Simulation summary

Zn substituting for Ru at the Σ3 (112)[11̄0] symmetric tilt grain boundary in RuAl with the CsCl structure, Γ = 1/0.87 atoms/nm² by DFT-PBEsol (remark: not checked against measurements) => minimum segregation energy over all sites, relative to a substitutional site in bulk RuAl (negative if bound) -0.37 eV